Relaxed structures from a DFT study of B on Ga's site at the Sb core of the 30° Shockley partial in GaSb (F-43m)

They can include metastable forms and reference structures, such as a clean host or a free molecule. Learned potentials proposed many of the starting structures, and made any amorphous part.

The defect in the dipole's cell (BGa287Sb288, charge +2), relaxed in r2SCAN:
576
Lattice="23.1983 -21.2788 1.0439 21.9976 21.2788 -0.9209 0 0 17.3492" pbc="T T T"
Sb 13.513 10.159 -0.382
Ga 31.075 11.069 -0.314
Sb 18.6 6.636 -0.198
Sb 26.129 6.624 -0.167
Ga 21.111 7.511 -0.164
Ga 28.624 7.505 -0.222
Sb 21.084 10.168 -0.181
Sb 28.592 10.159 -0.23
Ga 16.036 11.04 -0.248
Ga 23.591 11.047 -0.176
Sb 16.068 13.708 -0.219
Ga 26.097 14.591 -0.17
Sb 23.706 3.085 -0.078
Ga 18.673 3.984 -0.124
Ga 26.202 3.969 -0.105
Sb 23.596 13.706 -0.138
Ga 18.589 14.59 -0.149
Sb 26.13 17.248 -0.087
Sb 18.661 17.252 -0.056
Ga 21.182 18.153 -0.033
Ga 23.823 0.431 0.05
Ga 16.387 0.46 0.107
Ga 14.01 -3.078 0.338
Ga 29.067 -3.101 0.267
Sb 31.695 -7.513 0.437
Sb 34.228 -3.885 0.436
Sb 13.89 -0.387 0.355
Ga 11.608 -6.821 0.501
Ga 34.212 -6.572 0.538
Sb 11.628 -4.206 0.514
Sb 9.079 -7.575 0.637
Ga 6.621 -3.132 0.766
Ga 36.772 -3.044 0.93
Sb 6.721 -0.461 0.96
Ga 4.271 0.476 1.065
Sb 44.604 -0.458 1.184
Ga 42.126 0.447 1.253
Sb 4.58 3.122 1.31
Sb 36.938 -0.398 1.418
Ga 7.132 3.991 1.374
Sb 7.187 6.65 1.484
Ga 37.319 4.054 1.625
Sb 37.357 6.693 1.665
Ga 9.729 7.482 1.696
Sb 34.835 3.214 1.831
Ga 32.362 7.564 1.801
Sb 32.341 10.204 1.825
Ga 12.257 11.088 1.755
Sb 12.402 2.741 1.894
Sb 14.781 6.573 1.867
Sb 29.887 6.633 1.936
Sb 17.297 10.149 1.932
Ga 27.348 11.052 1.946
Sb 10.568 -0.571 1.999
Ga 14.839 3.896 1.964
Ga 29.95 3.977 2.007
Sb 22.374 6.63 2.013
Ga 17.301 7.48 1.955
Ga 24.877 7.509 2.003
Sb 24.848 10.167 1.988
Ga 19.813 11.038 1.984
Sb 19.835 13.703 2.023
Sb 27.35 13.709 1.979
Ga 22.346 14.591 2.038
Sb 32.521 -0.442 2.132
Sb 19.942 3.095 2.068
Sb 27.463 3.086 2.067
Ga 22.445 3.973 2.078
Sb 22.405 17.253 2.131
Ga 24.912 18.152 2.106
Sb 25.125 -0.454 2.211
B 12.667 0.393 2.195
Ga 20.097 0.445 2.24
Ga 27.62 0.43 2.169
Ga 22.769 -17.264 2.349
Sb 17.609 -0.446 2.285
Sb 20.266 -18.165 2.386
Sb 22.837 -14.608 2.436
Ga 25.348 -13.724 2.445
Ga 22.832 -6.641 2.442
Sb 22.768 -3.985 2.37
Ga 17.749 -3.101 2.392
Ga 25.273 -3.108 2.376
Ga 17.85 -13.704 2.499
Sb 17.853 -11.052 2.524
Sb 25.372 -11.065 2.477
Ga 20.353 -10.175 2.477
Ga 27.888 -10.188 2.524
Sb 20.329 -7.52 2.457
Sb 27.879 -7.528 2.496
Ga 15.314 -6.661 2.534
Sb 15.268 -4.006 2.472
Sb 30.354 -3.986 2.479
Ga 32.863 -3.06 2.533
Ga 30.397 -6.647 2.579
Ga 10.386 -3.188 2.616
Sb 32.947 -11.114 2.689
Ga 12.85 -10.22 2.662
Sb 12.834 -7.577 2.691
Sb 35.477 -7.51 2.741
Ga 34.81 0.701 2.67
Ga 7.847 -6.678 2.822
Sb 7.882 -4.025 2.879
Ga 38.008 -6.661 2.981
Ga 8.22 0.47 3.001
Sb 38.066 -3.997 3.073
Ga 40.612 -3.13 3.162
Sb 3.065 -0.458 3.218
Ga 0.589 0.458 3.286
Sb 40.893 -0.473 3.406
Ga 38.422 0.391 3.518
Sb 8.444 3.084 3.535
Sb 38.542 3.083 3.74
Ga 11.033 3.813 3.906
Sb 11.016 6.52 3.875
Ga 36.113 7.559 3.852
Sb 13.516 10.167 3.949
Ga 33.629 4.167 3.99
Sb 33.591 6.775 3.983
Ga 13.515 7.486 4.004
Ga 31.094 11.059 4.018
Sb 18.594 6.629 4.14
Ga 28.635 7.517 4.11
Sb 28.598 10.171 4.105
Ga 16.036 11.051 4.087
Sb 16.058 13.72 4.121
Sb 16.16 3.092 4.168
Sb 31.21 3.087 4.16
Ga 18.672 3.975 4.22
Ga 26.205 3.968 4.231
Sb 26.14 6.626 4.168
Ga 21.105 7.508 4.172
Sb 21.084 10.167 4.154
Ga 23.592 11.05 4.158
Sb 23.606 13.711 4.194
Ga 18.58 14.592 4.193
Ga 26.111 14.6 4.162
Sb 26.169 17.262 4.241
Sb 13.647 -0.38 4.253
Ga 31.278 0.404 4.311
Sb 23.712 3.088 4.257
Sb 18.641 17.254 4.294
Ga 21.159 18.152 4.31
Sb 28.806 -0.459 4.393
Sb 21.384 -0.449 4.396
Ga 16.213 0.447 4.367
Ga 23.874 0.435 4.375
Sb 24.005 -18.158 4.514
Ga 26.527 -17.259 4.526
Ga 21.506 -3.103 4.528
Ga 19.022 -17.27 4.571
Sb 26.599 -14.602 4.619
Ga 21.586 -13.722 4.612
Sb 21.602 -11.063 4.644
Ga 24.109 -10.182 4.642
Sb 24.09 -7.525 4.622
Ga 26.602 -6.651 4.65
Ga 19.076 -6.641 4.627
Sb 19.013 -3.987 4.559
Sb 26.543 -3.995 4.569
Ga 29.053 -3.106 4.611
Ga 13.975 -3.046 4.577
Sb 19.086 -14.611 4.652
Ga 29.124 -13.725 4.683
Sb 29.16 -11.062 4.707
Ga 16.605 -10.178 4.704
Sb 16.581 -7.526 4.689
Sb 14.12 -11.085 4.798
Ga 31.689 -10.191 4.829
Sb 31.701 -7.511 4.772
Ga 11.549 -6.647 4.844
Sb 34.247 -3.887 4.77
Ga 34.22 -6.574 4.871
Sb 11.522 -3.975 4.86
Sb 9.073 -7.569 4.973
Ga 6.68 -3.126 5.093
Ga 36.816 -3.086 5.246
Sb 6.948 -0.462 5.195
Ga 34.896 0.695 5.184
Ga 4.439 0.457 5.329
Sb 44.519 -0.457 5.553
Ga 42.037 0.45 5.641
Sb 4.602 3.114 5.634
Sb 37.183 -0.468 5.702
Ga 7.143 3.985 5.7
Sb 7.196 6.646 5.806
Ga 37.345 4.059 5.921
Sb 37.366 6.697 6
Ga 9.74 7.463 6.008
Sb 34.875 3.194 6.082
Ga 12.257 11.088 6.09
Sb 12.32 3.034 6.2
Sb 14.798 6.618 6.207
Ga 32.355 7.575 6.184
Sb 32.34 10.213 6.183
Ga 14.848 3.952 6.297
Ga 29.941 3.982 6.307
Sb 22.371 6.625 6.346
Sb 29.881 6.639 6.275
Ga 17.318 7.505 6.294
Ga 24.874 7.501 6.334
Sb 17.306 10.167 6.266
Sb 24.838 10.157 6.324
Ga 19.823 11.045 6.319
Ga 27.337 11.032 6.285
Sb 27.324 13.684 6.322
Sb 32.743 -0.386 6.415
Sb 19.944 3.093 6.404
Sb 27.457 3.086 6.408
Ga 22.445 3.969 6.415
Sb 19.845 13.707 6.355
Ga 22.355 14.595 6.369
Ga 24.924 18.16 6.426
Sb 17.58 -0.449 6.517
Ga 20.077 0.44 6.517
Sb 22.417 17.256 6.455
Sb 25.091 -0.457 6.578
Ga 12.548 0.412 6.638
Ga 27.573 0.43 6.553
Sb 20.25 -18.162 6.731
Ga 22.758 -17.262 6.691
Sb 22.762 -3.986 6.714
Ga 17.739 -3.098 6.708
Ga 25.266 -3.11 6.717
Sb 22.831 -14.605 6.777
Ga 17.857 -13.702 6.833
Ga 25.342 -13.715 6.785
Sb 25.373 -11.057 6.816
Ga 20.354 -10.173 6.818
Sb 20.326 -7.518 6.802
Sb 27.889 -7.517 6.833
Ga 15.307 -6.628 6.84
Ga 22.828 -6.642 6.785
Sb 15.246 -3.962 6.751
Sb 30.378 -3.963 6.811
Sb 17.855 -11.05 6.866
Ga 27.891 -10.179 6.863
Ga 30.411 -6.631 6.912
Ga 32.893 -3.022 6.855
Sb 32.952 -11.126 7.015
Ga 12.851 -10.221 6.963
Sb 12.837 -7.579 6.955
Sb 35.473 -7.51 7.082
Ga 10.301 -3.252 7.134
Ga 7.817 -6.722 7.165
Ga 38.001 -6.658 7.331
Sb 7.814 -4.082 7.252
Sb 38.046 -3.992 7.441
Ga 40.587 -3.118 7.513
Sb 3.123 -0.448 7.475
Ga 7.934 0.482 7.5
Ga 0.643 0.458 7.563
Sb 10.287 -0.659 7.727
Sb 40.771 -0.453 7.802
Sb 8.396 3.091 7.892
Ga 38.28 0.48 7.954
Sb 38.512 3.14 8.092
Sb 10.988 6.577 8.24
Ga 36.111 7.566 8.187
Ga 10.977 3.894 8.287
Ga 33.645 4.007 8.303
Sb 33.626 6.665 8.308
Ga 13.51 7.499 8.346
Sb 13.517 10.176 8.288
Sb 28.59 10.155 8.443
Ga 16.041 11.05 8.424
Ga 31.074 11.065 8.359
Sb 16.166 3.088 8.498
Sb 31.177 3.116 8.487
Sb 18.602 6.638 8.477
Sb 26.126 6.622 8.508
Ga 21.112 7.51 8.509
Ga 28.623 7.502 8.451
Sb 21.083 10.168 8.493
Ga 23.589 11.046 8.497
Sb 16.07 13.716 8.454
Sb 23.591 13.705 8.535
Ga 18.592 14.594 8.524
Ga 26.091 14.588 8.503
Ga 31.403 0.472 8.559
Sb 23.704 3.084 8.597
Ga 18.667 3.984 8.551
Ga 26.2 3.967 8.57
Sb 26.12 17.246 8.585
Sb 18.663 17.255 8.617
Ga 21.184 18.155 8.64
Sb 13.993 -0.477 8.749
Sb 28.907 -0.451 8.694
Sb 21.309 -0.448 8.731
Ga 16.44 0.446 8.716
Ga 23.808 0.428 8.72
Sb 24.015 -18.159 8.841
Ga 19.017 -17.264 8.918
Ga 26.535 -17.261 8.851
Sb 26.607 -14.605 8.946
Sb 18.988 -3.979 8.892
Sb 26.552 -3.985 8.905
Ga 21.485 -3.1 8.864
Ga 29.067 -3.103 8.943
Sb 19.081 -14.604 8.995
Ga 21.583 -13.72 8.954
Ga 29.133 -13.734 9.014
Sb 21.604 -11.06 8.984
Sb 29.162 -11.068 9.041
Ga 16.589 -10.167 9.036
Ga 24.112 -10.179 8.982
Sb 16.554 -7.509 9.017
Sb 24.096 -7.52 8.96
Ga 19.055 -6.636 8.964
Ga 26.609 -6.644 8.986
Ga 14.031 -3.135 8.957
Sb 14.096 -11.062 9.135
Sb 31.697 -7.516 9.108
Sb 34.228 -3.885 9.11
Ga 31.691 -10.198 9.158
Ga 11.607 -6.824 9.171
Ga 34.213 -6.573 9.211
Sb 11.625 -4.21 9.174
Sb 9.076 -7.581 9.309
Ga 6.608 -3.129 9.44
Ga 36.774 -3.044 9.604
Sb 6.653 -0.452 9.61
Ga 4.218 0.484 9.724
Sb 44.606 -0.456 9.857
Ga 42.127 0.446 9.927
Sb 4.57 3.124 9.983
Sb 36.941 -0.398 10.093
Ga 7.125 3.991 10.052
Sb 7.183 6.651 10.158
Ga 37.32 4.055 10.301
Sb 37.357 6.695 10.341
Ga 9.72 7.498 10.372
Ga 12.259 11.092 10.43
Sb 12.363 3.045 10.512
Sb 34.835 3.214 10.506
Sb 14.811 6.636 10.54
Ga 32.361 7.563 10.476
Sb 32.34 10.203 10.499
Ga 14.867 3.977 10.626
Sb 29.886 6.632 10.611
Ga 17.327 7.517 10.63
Sb 17.31 10.177 10.607
Ga 27.339 11.036 10.62
Sb 10.368 -0.672 10.661
Sb 19.936 3.093 10.742
Sb 27.461 3.085 10.742
Ga 29.948 3.975 10.682
Sb 22.37 6.626 10.687
Ga 24.872 7.502 10.677
Sb 24.84 10.158 10.663
Ga 19.824 11.052 10.659
Sb 19.84 13.713 10.698
Sb 27.33 13.689 10.653
Ga 22.35 14.596 10.714
Sb 32.523 -0.443 10.807
Ga 27.609 0.429 10.844
Ga 22.439 3.97 10.753
Sb 22.405 17.256 10.806
Ga 24.911 18.153 10.781
Sb 25.108 -0.453 10.886
Ga 12.738 0.435 10.908
Ga 20.081 0.441 10.911
Ga 22.769 -17.264 11.024
Sb 22.759 -3.98 11.044
Ga 25.266 -3.107 11.05
Sb 17.591 -0.447 10.951
Sb 20.267 -18.165 11.061
Sb 22.839 -14.608 11.111
Ga 25.351 -13.724 11.12
Sb 20.321 -7.514 11.132
Ga 22.826 -6.637 11.117
Sb 15.261 -3.994 11.144
Ga 17.745 -3.099 11.065
Ga 17.847 -13.695 11.175
Sb 25.373 -11.065 11.152
Sb 17.847 -11.039 11.2
Ga 20.35 -10.17 11.152
Ga 27.89 -10.189 11.199
Sb 27.88 -7.529 11.171
Ga 15.309 -6.65 11.206
Sb 30.356 -3.99 11.154
Ga 32.864 -3.062 11.208
Ga 12.848 -10.218 11.336
Ga 30.4 -6.654 11.254
Ga 10.338 -3.259 11.28
Ga 34.812 0.701 11.344
Sb 32.945 -11.103 11.364
Sb 12.832 -7.575 11.365
Sb 35.479 -7.506 11.416
Ga 7.825 -6.714 11.495
Sb 7.843 -4.071 11.553
Ga 38.01 -6.658 11.656
Sb 38.068 -3.995 11.748
Ga 8.12 0.454 11.667
Ga 40.615 -3.129 11.837
Sb 3.058 -0.458 11.898
Ga 0.585 0.457 11.965
Sb 40.897 -0.473 12.083
Ga 38.425 0.39 12.194
Sb 8.437 3.068 12.205
Sb 38.543 3.083 12.415
Ga 36.113 7.562 12.527
Ga 11.002 3.882 12.605
Sb 10.998 6.569 12.573
Sb 13.517 10.176 12.628
Ga 33.629 4.168 12.665
Sb 33.591 6.776 12.658
Ga 13.516 7.497 12.683
Ga 31.093 11.055 12.694
Sb 16.148 3.092 12.838
Sb 31.21 3.087 12.835
Sb 18.595 6.632 12.815
Sb 26.137 6.624 12.843
Ga 21.106 7.508 12.848
Ga 28.633 7.515 12.786
Sb 21.084 10.167 12.83
Sb 28.596 10.168 12.78
Ga 23.591 11.048 12.835
Ga 16.038 11.058 12.764
Sb 16.06 13.726 12.798
Ga 26.108 14.594 12.839
Sb 23.707 3.087 12.932
Ga 18.66 3.975 12.891
Ga 26.202 3.966 12.906
Sb 23.604 13.709 12.87
Ga 18.583 14.596 12.87
Sb 26.162 17.255 12.918
Ga 31.277 0.404 12.983
Sb 18.644 17.257 12.971
Ga 21.162 18.153 12.988
Sb 28.803 -0.461 13.064
Sb 21.358 -0.445 13.082
Ga 16.287 0.446 13.098
Ga 23.854 0.433 13.053
Sb 24.004 -18.159 13.19
Ga 19.023 -17.268 13.245
Ga 26.526 -17.26 13.203
Sb 19.004 -3.982 13.238
Sb 26.54 -3.994 13.241
Ga 21.499 -3.099 13.206
Sb 13.791 -0.469 13.223
Sb 19.086 -14.608 13.324
Sb 26.601 -14.604 13.295
Ga 21.587 -13.721 13.286
Sb 21.601 -11.062 13.317
Ga 24.109 -10.182 13.316
Sb 24.088 -7.524 13.294
Ga 26.601 -6.651 13.323
Ga 19.068 -6.637 13.305
Ga 14.007 -3.114 13.314
Ga 29.051 -3.107 13.284
Ga 29.126 -13.727 13.362
Sb 29.161 -11.063 13.384
Ga 16.599 -10.162 13.383
Sb 16.569 -7.506 13.374
Sb 34.248 -3.888 13.445
Sb 14.118 -11.081 13.473
Ga 31.691 -10.196 13.513
Sb 31.703 -7.515 13.451
Ga 11.545 -6.644 13.518
Ga 34.221 -6.576 13.548
Sb 11.521 -3.973 13.531
Sb 9.072 -7.575 13.646
Ga 6.674 -3.145 13.77
Ga 36.817 -3.087 13.922
Sb 6.932 -0.481 13.887
Ga 34.896 0.695 13.858
Ga 4.433 0.453 14.016
Sb 44.526 -0.457 14.238
Ga 42.042 0.449 14.32
Sb 4.603 3.11 14.31
Sb 37.183 -0.469 14.376
Ga 7.146 3.977 14.371
Sb 7.197 6.639 14.486
Ga 37.345 4.059 14.595
Sb 37.366 6.697 14.673
Ga 9.738 7.46 14.723
Sb 34.876 3.194 14.756
Ga 12.256 11.085 14.773
Sb 12.326 3.027 14.871
Sb 14.797 6.619 14.884
Ga 32.355 7.575 14.86
Sb 17.306 10.168 14.942
Sb 32.34 10.213 14.86
Ga 14.846 3.955 14.972
Ga 29.941 3.982 14.981
Sb 22.371 6.625 15.023
Sb 29.88 6.639 14.95
Ga 17.317 7.506 14.968
Ga 24.874 7.501 15.01
Sb 24.839 10.157 15
Ga 19.823 11.046 14.995
Ga 27.338 11.033 14.96
Sb 19.846 13.707 15.032
Sb 27.328 13.686 14.998
Ga 22.356 14.596 15.046
Sb 32.743 -0.386 15.087
Sb 19.94 3.092 15.078
Sb 27.456 3.086 15.081
Ga 22.443 3.968 15.089
Sb 22.42 17.256 15.133
Ga 24.928 18.159 15.106
Sb 25.089 -0.457 15.25
Ga 20.076 0.441 15.231
Ga 27.572 0.43 15.224
Sb 17.579 -0.448 15.267
Sb 20.251 -18.162 15.405
Ga 22.759 -17.263 15.367
Sb 22.762 -3.986 15.387
Ga 17.743 -3.099 15.397
Ga 25.266 -3.11 15.391
Sb 22.832 -14.606 15.451
Ga 17.856 -13.701 15.505
Ga 25.343 -13.716 15.461
Sb 25.373 -11.057 15.489
Sb 17.855 -11.049 15.538
Ga 20.354 -10.172 15.492
Ga 27.891 -10.179 15.539
Sb 20.325 -7.518 15.475
Sb 27.889 -7.517 15.507
Ga 15.305 -6.627 15.55
Ga 22.828 -6.642 15.458
Sb 15.25 -3.961 15.499
Sb 30.377 -3.963 15.484
Ga 32.893 -3.022 15.529
Ga 12.59 0.437 15.469
Ga 12.849 -10.217 15.639
Sb 12.833 -7.574 15.633
Ga 30.41 -6.63 15.587
Sb 32.951 -11.129 15.711
Sb 35.472 -7.512 15.76
Ga 7.822 -6.722 15.839
Ga 10.316 -3.249 15.818
Sb 7.826 -4.081 15.927
Ga 38 -6.659 16.009
Sb 38.046 -3.992 16.117
Ga 40.588 -3.118 16.189
Sb 3.142 -0.451 16.171
Ga 7.953 0.48 16.177
Ga 0.657 0.456 16.25
Sb 10.318 -0.649 16.419
Sb 40.771 -0.453 16.478
Ga 38.279 0.48 16.629
Sb 8.406 3.083 16.566
Sb 38.512 3.14 16.766
Sb 10.996 6.508 16.942
Ga 36.111 7.565 16.861
Ga 11.011 3.792 17.016
Ga 33.645 4.006 16.977
Sb 33.626 6.664 16.983
Ga 13.501 7.476 17.028
Ga 31.404 0.472 17.231
Sb 16.17 3.094 17.175
Sb 31.177 3.116 17.161
Sb 21.331 -0.45 17.419
Sb 28.909 -0.45 17.364
Sb 24.018 -18.159 17.518
Ga 26.539 -17.264 17.528
Ga 21.493 -3.103 17.543
Ga 19.018 -17.266 17.591
Sb 26.606 -14.607 17.623
Ga 21.583 -13.721 17.627
Sb 24.098 -7.521 17.632
Ga 19.061 -6.64 17.642
Sb 18.998 -3.984 17.573
Sb 26.554 -3.986 17.577
Sb 19.081 -14.606 17.666
Ga 29.132 -13.737 17.691
Sb 21.605 -11.062 17.656
Sb 29.161 -11.069 17.717
Ga 16.593 -10.18 17.714
Ga 24.112 -10.18 17.655
Sb 16.563 -7.525 17.702
Ga 26.61 -6.644 17.659
Sb 14.096 -11.063 17.809
Ga 31.687 -10.192 17.842
